DFT results

| Formula | Space group | System | Functional | Remark | Result |
|---|---|---|---|---|---|
| H/Si(001)-(2×1) with unrebonded SB-type steps | - | reaction SiHCl3(g) + H* → SiHCl2* + HCl(g) (exchange with a surface group; the two bonds swap partners) at a surface Si atom at a step's edge, in-plane supercell area 4.73 nm² | rev-vdW-DF2//r2SCAN+rVV10 | not checked against measurements | transition-state energy relative to the adsorbed state 2.25 eV; ETS relative to separated reactants 1.94 eV; reverse barrier height with respect to the products in their adsorbed state 1.36 eV; overall energy barrier including desorption (largest rise from any state to a later one) 2.25 eV |
| a-InGaZnO₄ at a low density of 4.75 g/cm³ | - | Ga atom (bonded to 4 O at 1.81 to 1.90 Å) (the higher in coupling of 2 such), no defects, quench #6 | LAK on r2SCAN geometries | such values missed their lab check; a learned potential made the glass | nuclear quadrupole coupling constant C_Q of ⁷¹Ga 18.5 MHz |
| amorphous indium-zinc oxide (2:1 In:Zn) | - | O atom (bonded to 4 In at 2.16 to 2.32 Å), no defects, quench #1 | HSE06 on r2SCAN geometries | such values missed their lab check; a learned potential made the glass | C_Q(¹⁷O) -2.14 MHz |
| one As atom filling a single Nb vacancy 1.2 Å beneath the Si-terminated (101̄2) facet of NbSi₂ | - | As displaced from the lattice site after relaxation | rev-vdW-DF2 | this method missed its lab check on pure metals; metastable, as a structure with a displaced host atom lies lower | formation energy of substitutional As at the Nb site relative to AsH₃(g) − 3/2 H₂(g) and Nb(s) 1.40 eV |
| polar orthorhombic (Pca21) HfO2 with Ti on 6.25% of the cation sites | - | stress-free, one quasi-random Hf30Ti2O64 cell, uniform polarization reversal through the tetragonal structure | HSE06 on r2SCAN+rVV10 geometries | not checked against measurements | energy barrier to polarisation reversal, ΔEb 68.0 meV per formula unit |
| interstitial H in amorphous In-Ga oxide (In:Ga = 3:1) | - | 180-atom sample no. 5, Fermi level at the conduction band minimum, against ½H2 | HISS | a learned potential made the glass; not checked against measurements | E_form (q = +1, most stable site) -0.95 eV; lowest formation energy over sites at charge -1, considering only hydride configurations at -1 0.67 eV; most-stable-site formation energy (charge -1, OH plus two adjacent trapped electrons) -0.13 eV |
| gaseous W(NH3) | - | name: amminetungsten | PBE0-D3(BJ)//ωB97X-D3(BJ) | not checked against measurements | IP_vert 5.74 eV; adiabatic ionization potential 5.75 eV; electron affinity (adiabatic, anion in loosely held pieces) 0.26 eV; vertical detachment energy of the anion (weakly bound fragments) 0.96 eV |
| Si-terminated TiSi(210) slab (bulk axes b < c < a) with adsorbed cyclic CH(SiI₂)CHCHCHCH | - | - | r2SCAN+rVV10//rev-vdW-DF2 | the same calculation in rev-vdW-DF2 missed its lab check; some starts fell apart, so it may be short-lived | formation energy referenced to gas-phase HI, SiH₄, CH₄ and H₂ 2.74 eV |
| splitting of chemisorbed SiCl₃OH into adsorbed SiCl₂OH and a chlorine adatom on Si-terminated WSi₂(112) with the tetragonal structure | - | - | rev-vdW-DF2 | not checked against measurements | energy change of the surface reaction, each species adsorbed on its own -1.33 eV |
| cyclo-CCHCH(O)CHCH adsorbed on Ir(211) | - | - | RPBE//rev-vdW-DF2 | the same calculation in rev-vdW-DF2 missed its lab check | formation energy referenced to gas-phase H₂O, CH₄ and H₂ 7.04 eV |
| one Au atom on free-standing pristine graphene, at 4% biaxial tension | - | where it lands | r2SCAN+rVV10 | this method missed its lab check | out-of-plane distance from the center plane of the sheet 2.33 Å |
| clean AlN(11-20) | - | reaction Ga (adatom) + Al (top layer) → Ga (top layer) + Al (adatom) (an adatom's exchange into the top layer), 1.07 nm² cell | transition-state theory on RPBE//r2SCAN+rVV10 | not checked against measurements | log10 of the rate coefficient for crossing the barrier, in s⁻¹, at 1100 °C 3.1; log10 of the rate coefficient for crossing the barrier, in s⁻¹, at 1350 °C 4.6; log10 of the rate coefficient for crossing the barrier, in s⁻¹, at 1600 °C 5.7 |
| [Si(H₂SiO₄)(H₃SiO₄)(OH)₂]− in water | - | tetrahedral, singlet, ligand bound by 2 O, protonated at O ×5; ligand, in any protonation state: silicate | B3LYP-D4/C-PCM with no outer waters | - | highest vibrational wavenumber in the harmonic approximation 3820 cm^-1 |
| aqueous [CdF3(OH)]²⁻ | - | tetrahedral, singlet | B3LYP-D4/C-PCM with no outer waters | - | highest vibrational wavenumber in the harmonic approximation 3802 cm^-1 |
| Pca2_1 Hf₀.₅Zr₀.₅O₂ (001) slab in vacuum (6 cation layers) | - | polar c axis, alternating Hf and Zr planes, 2 O per 26 Å² cell on each surface replaced by 2 F apiece, surfaces labeled by the as-cut polarization | one-shot HSE06 on r2SCAN+rVV10 orbitals and geometries | not checked against measurements; the film left that phase as it relaxed, and what it became depends on the search | surface excess energy per unit area, averaged over the top and bottom surfaces and referenced to the crystal and free HF and H₂O at 0 K -1.538 J/m²; formation energy relative to bulk monoclinic P21/c and gas-phase HF and H₂O at 0 K -356.4 meV per cation |
| LuCoGa₅ | P4/mmm, #123 | r2SCAN-optimized geometry | r2SCAN | - | ballistic-limit conductance per cross-sectional area, current crossing the (001) plane 0.334 ×10¹⁵ S/m²; ballistic-limit conductance per cross-sectional area, current crossing the (100) plane 0.484 ×10¹⁵ S/m²; ballistic-limit conductance per cross-sectional area, current crossing the (110) plane 0.523 ×10¹⁵ S/m²; ballistic-limit conductance per cross-sectional area, current crossing the (101) plane 0.465 ×10¹⁵ S/m²; ballistic-limit conductance per cross-sectional area, current crossing the (111) plane 0.497 ×10¹⁵ S/m² |